Calculated properties

hcp Ag (P63/mmc), -1% biaxial strain in the (11-20) plane | WC | DOS near EF (about ±0.2 eV): 0.281 states/eV per atom | Fermi velocity averaged over the Fermi surface: 13.45 10⁵ m/s
tetragonal Fe3Co4Ge (P4/mmm), at 8 GPa | r2SCAN+rVV10 | DOS near EF (about ±0.2 eV): 0.310 states/eV per atom | spin polarisation in the vicinity of the Fermi level: -3.32 % | highest spin magnetic moment among all atomic sites: 3.118 μ_B
tetragonal LuPt2Si2 (I4/mmm), on the lattice of LuCr2Si2 | HSE06 | DOS near EF (about ±0.2 eV): 0.330 states/eV per atom
tetragonal Pt5InGe (P4/mmm) | HSE06 | DOS near EF (about ±0.2 eV): 0.340 states/eV per atom
rhombohedral V4Mo (R-3m), at 16 GPa | GW (G0W0 from PBEsol) | DOS near EF (about ±0.2 eV): 1.254 states/eV per atom
orthorhombic Ru2RhNiAl4 (Pmm2), -3% uniaxial strain along [100] | HISS | DOS near EF (about ±0.2 eV): 0.140 states/eV per atom | strain energy: 12.75 meV/atom | σ (uniaxial, tension positive): -10.68 GPa
BaMg2Au (R3m) | MS-PBEl | DOS near EF (about ±0.2 eV): 0.629 states/eV per atom | Fermi velocity averaged over the Fermi surface: 5.034 10⁵ m/s
NiSi (Pmmn), +1.12% shear strain between [001] and [010] | r²SCAN | DOS near EF (about ±0.2 eV): 0.257 states/eV per atom | Fermi velocity averaged over the Fermi surface: 6.006 10⁵ m/s | strain energy: 0.612 meV/atom | shear stress τ: 1.546 GPa
monoclinic Cd2ScPd2 (C2/m) | rev-vdW-DF2 | DOS near EF (about ±0.2 eV): 0.485 states/eV per atom
Cu3Au-type Ni3Sn | WC | DOS near EF (about ±0.2 eV): 0.693 states/eV per atom | Fermi velocity averaged over the Fermi surface: 1.464 10⁵ m/s
trigonal Pt2Zn2Si (P-3m1) | r²SCAN | DOS near EF (about ±0.2 eV): 0.291 states/eV per atom | directionally averaged bare plasma frequency: 6.423 eV | basal-plane Drude plasma energy ħω_p: 6.916 eV | ħω_p,c: 5.302 eV | orientation-averaged ρλ product: 11.35 10⁻¹⁶ Ω m² | basal-plane ρλ: 10.15 10⁻¹⁶ Ω m²
monoclinic Sn5GeSi3C (Cm) | SOGGA | DOS near EF (about ±0.2 eV): 0.069 states/eV per atom
Zr4In2BC (P-3m1) | PBEsol | DOS near EF (about ±0.2 eV): 0.489 states/eV per atom | Hill-averaged shear modulus GH: 72.43 GPa | polycrystalline Young's modulus (Hill): 179.6 GPa | second-order elastic constant C11: 227.5 GPa | second-order elastic constant C12: 69.70 GPa | second-order elastic constant C13: 58.65 GPa
trigonal Sn5Si2C (P3m1) | HSE06 | DOS near EF (about ±0.2 eV): 0.139 states/eV per atom
Nb3Cu2 (I4/mmm) | LAK | DOS near EF (about ±0.2 eV): 0.571 states/eV per atom
rock-salt ZrN, -1.5% biaxial strain in the (111) plane | HSEsol | DOS near EF (about ±0.2 eV): 0.278 states/eV per atom | Fermi velocity averaged over the Fermi surface: 11.70 10⁵ m/s
trigonal SnSi3Ge4 (P3m1), at 1.5 GPa | LDA | DOS near EF (about ±0.2 eV): 0.108 states/eV per atom
trigonal SrZn2Ge2 (P-3m1), on the lattice of SrSn2Ge2 | r²SCAN | DOS near EF (about ±0.2 eV): 0.589 states/eV per atom | directionally averaged bare plasma frequency: 3.207 eV | basal-plane Drude plasma energy ħω_p: 3.146 eV | ħω_p,c: 3.326 eV | orientation-averaged ρλ product: 22.34 10⁻¹⁶ Ω m² | basal-plane ρλ: 21.80 10⁻¹⁶ Ω m²
trigonal InSnSb (P3m1) | HSEsol | DOS near EF (about ±0.2 eV): 0.336 states/eV per atom | Fermi velocity averaged over the Fermi surface: 10.27 10⁵ m/s | Hill-averaged shear modulus GH: 26.70 GPa | polycrystalline Young's modulus (Hill): 66.60 GPa | second-order elastic constant C11: 82.94 GPa | second-order elastic constant C12: 16.53 GPa
tetragonal ZrTiPd (P4/nmm) | PBEsol | DOS near EF (about ±0.2 eV): 0.835 states/eV per atom
B2 TiCo (Pm-3m), +6.75% shear strain between [001] and [110] | LDA | DOS near EF (about ±0.2 eV): 1.322 states/eV per atom | Fermi velocity averaged over the Fermi surface: 3.211 10⁵ m/s | highest spin magnetic moment among all atomic sites: 0.000 μ_B
cubic Rh3Ir (Pm-3m), -1.5% uniaxial strain along [001] | GAM | DOS near EF (about ±0.2 eV): 1.462 states/eV per atom | Fermi velocity averaged over the Fermi surface: 4.446 10⁵ m/s | strain energy: 3.325 meV/atom | σ (uniaxial, tension positive): -4.462 GPa
tetragonal La3Ag (P4/mmm) | WC | DOS near EF (about ±0.2 eV): 1.453 states/eV per atom | Fermi velocity averaged over the Fermi surface: 2.942 10⁵ m/s
tetragonal Pt2AgCu3 (P4/mmm) | r²SCAN | DOS near EF (about ±0.2 eV): 0.429 states/eV per atom | directionally averaged bare plasma frequency: 6.832 eV | basal-plane Drude plasma energy ħω_p: 6.980 eV | ħω_p,c: 6.528 eV | orientation-averaged ρλ product: 8.767 10⁻¹⁶ Ω m² | basal-plane ρλ: 8.067 10⁻¹⁶ Ω m²